First-principles data

Task: estimate the r2SCAN+rVV10 and r2SCAN result for K2SrCdSb2 (space group No. 26) (remark: signs depend on the cell's orientation).
Answer: piezo constant e15 0.22 C/m2, piezo constant e24 0.34 C/m2, piezo constant e31 0.31 C/m2, piezo constant e32 0.28 C/m2 and piezo constant e33 -0.50 C/m2

Q: What does r2SCAN+rVV10 and HSE06 give for C2H8Cl2MnN4O2 (space group No. 45) (remark: signs depend on the cell's orientation)?
A: The piezo constant e15 is 0.03 C/m2, the piezo constant e24 is -0.09 C/m2, the piezo constant e31 is 0.20 C/m2, the piezo constant e32 is -0.25 C/m2 and the piezo constant e33 is 0.01 C/m2.

Q: What does DFT-r2SCAN give for NaGe3P3 (space group No. 26) (remark: signs depend on the cell's orientation)?
A: The piezo constant e15 is -0.13 C/m2, the piezo constant e24 is -0.11 C/m2, the piezo constant e31 is -0.18 C/m2, the piezo constant e32 is -0.11 C/m2 and the piezo constant e33 is 0.35 C/m2.

Q: What does r2SCAN+U and HSE06 give for NiCo4VS8 (space group No. 160) (remark: signs depend on the cell's orientation)?
A: The piezo constant e31 is -0.02 C/m2, the piezo constant e32 is 0.22 C/m2, the piezo constant e33 is -0.28 C/m2 and the piezo constant e35 is 0.16 C/m2.

Q: What does DFT-r2SCAN give for tantalum oxide phosphate (space group No. 9) (remark: signs depend on the cell's orientation)?
A: The piezo constant e31 is 0.18 C/m2, the piezo constant e32 is -0.53 C/m2, the piezo constant e33 is 7.14 C/m2 and the piezo constant e35 is 5.44 C/m2.

Task: estimate the DFT-r2SCAN result for NdPO4 (space group P6222) (remark: signs depend on the cell's orientation).
Answer: piezo constant e14 -0.03 C/m2

Q: What does DFT-r2SCAN give for BaS3O9 (space group P21) (remark: signs depend on the cell's orientation)?
A: The piezo constant e34 is 0.10 C/m2 and the piezo constant e36 is -0.05 C/m2.

Q: What does DFT-r2SCAN give for Ag3PdF7 (space group No. 8) (remark: signs depend on the cell's orientation)?
A: The piezo constant e31 is -0.10 C/m2, the piezo constant e32 is 0.00 C/m2, the piezo constant e33 is -0.31 C/m2 and the piezo constant e35 is 0.19 C/m2.